Within DFT-r2SCAN, In5 Si2 in P3m1, No. 156 is found to have a ΔE<sub>f</sub> of 0.01 eV per atom. the chalcopyrite lithium thioindate (1 0 2) surface was studied in r2SCAN+rVV10, where its surface energy equals 0.73 J m⁻². As measured, CoO (Fm-3m) has an ordered moment of 3.8 μB (for Co, bulk). Within r2SCAN+U+rVV10, hexagonal cobalt(II) oxide is found to have a maximum local magnetic moment of 2.45 μB, a magnetic polarization J of 0.00 T and a lowest energy among non-FM spin configurations, referenced to FM of -58.8 meV per magnetic atom. Within DFT-r2SCAN, Hf1 La3 Li1 O9 Ti1 in P2<sub>1</sub>/c, No. 14 is found to have a calculated electronic band gap of 3.96 eV.